DFT results

formula	system	theory	remark	energy difference from the polar Pca2_1 phase, E − E(Pca2_1) [meV per formula unit]
antipolar orthorhombic Pbca HfO2 with cation fractions of 6.25% calcium and 6.25% molybdenum	cell and ions relaxed to zero stress, single Hf28Ca2Mo2O64 SQS cell	DFT (LDA)	not checked against measurements	-15.0
HfO2, orthorhombic Pbca, antipolar, V_O site fraction 6.25%, uncompensated	relaxed lattice, Hf32O60 simulation cell	DFT-PBEsol	not checked against measurements	-17.3
P21/c Hf0.5Zr0.5O2 with 12.5% of the cations replaced by Y, charge-balanced by O vacancies at 3.12% site concentration	cell and ions relaxed to zero stress, single Hf14Zr14Y4O62 SQS cell	r2SCAN+rVV10	not checked against measurements	-14.2
tetragonal (P42/nmc) ZrO2 with Si on 6.25% of the cation sites and uncompensated vacancies on 3.12% of the O sites	stress-free, one quasi-random Zr30Si2O62 cell	DFT-r2SCAN	the same calculation in r2SCAN+rVV10 missed its lab check	-22.1
tetragonal P42/nmc HfO2 with Al and Ta substituting 3.12% and 3.12% of the cations, respectively	cell and ions relaxed to zero stress, single Hf30AlTaO64 SQS cell	DFT-r2SCAN	the same calculation in r2SCAN+rVV10 missed its lab check; the tetragonal cell is distorted, and is tetragonal only on average	48.7
P21/c Hf0.5Zr0.5O2 with 18.8% of the cations replaced by Gd, charge-balanced by O vacancies at 4.69% site concentration	cell and ions relaxed to zero stress, single Hf13Zr13Gd6O61 SQS cell	HSE06 on r2SCAN+rVV10 geometries	not checked against measurements; the polar phase is strongly distorted; a more distorted form of the stress-free polar phase is lower	-32.5
vacancy-compensated Cd-doped Hf0.5Zr0.5O2 in the antipolar Pbca structure, 6.25% Cd on cation sites, 3.12% V_O on O sites	cell and ions relaxed to zero stress, single Hf15Zr15Cd2O62 SQS cell	DFT-r2SCAN	not checked against measurements	-16.5
monoclinic (P21/c) ZrO2 with Y on 3.12% of the cation sites, Ga on 3.12% of the cation sites and compensating vacancies on 1.56% of the O sites	stress-free, one quasi-random Zr30YGaO63 cell	DFT-PBEsol	not checked against measurements	-45.8